Q: What does DFT-PBEsol give for Ga diffusion along the Σ9 (221)[1-10] symmetric tilt grain boundary in fcc Au (remark: the same calculation in r2SCAN missed its lab check)?
A: The excess energy of Ga on a substitutional site over the most favorable Ga configuration there is 0.00 eV, the energy of the Ga–vacancy pair on the Au lattice sites above the Ga ground-state configuration there is 0.52 eV and the energy of the Ga interstitial/interstitialcy relative to the lowest-energy Ga configuration there is 0.22 eV.

Task: estimate the RPBE result for intergranular diffusion of Ga in fcc Al along the (321)[-111] symmetric tilt CSL boundary (Σ7) (remark: the same calculation in r2SCAN missed its lab check).
Answer: excess energy of Ga on a substitutional site over the most favorable Ga configuration there 0.00 eV, energy of the Ga–vacancy pair on the Al lattice sites above the Ga ground-state configuration there 0.31 eV and energy of the Ga interstitial/interstitialcy relative to the lowest-energy Ga configuration there 0.27 eV